Computed values

At the SCAN+rVV10 level, Al2Ga2S5Se (C2) (-1.5% biaxial strain in the (001) plane) shows a theoretical energy gap of 1.40 eV. At the PBE0 level, orthorhombic barium palladium sulfide BaPdS$_{2}$ (Cmcm) (-1% biaxial strain in the (001) plane) shows a theoretical energy gap of 2.24 eV. According to r2SCAN meta-GGA, HfZr2O (C2) (at 12 GPa) has a theoretical energy gap of 0.00 eV. According to r2SCAN meta-GGA, monoclinic lithium cadmium nitride Li$_{4}$CdN$_{2}$ (C2/m) (+2.4% biaxial strain in the (0001) plane, other dimensions held) has a theoretical energy gap of 1.01 eV. At the M06-2X level, hexagonal tungsten disilicide (+1% uniaxial strain along [0001]) shows a theoretical energy gap of 2.62 eV. Measurements on WSi2 (hexagonal, P6222) find a band gap of 0.4 eV (film, resistivity vs temperature). At the HSE06 hybrid DFT level, triclinic Sn$_{4}$Ge$_{10}$SiC (P1) (-0.75% biaxial strain in the (001) plane) shows a theoretical energy gap of 0.20 eV. At the TM level, Hf2Ti2Cr3N7 (R3m) (at 12 GPa) shows a theoretical energy gap of 0.00 eV. At the BEEF-vdW level, monoclinic intermetallic Ca$_{2}$Au$_{2}$Cd$_{3}$ (C2/m) (on the lattice of Ca2Au2Ag3) shows a theoretical energy gap of 0.00 eV.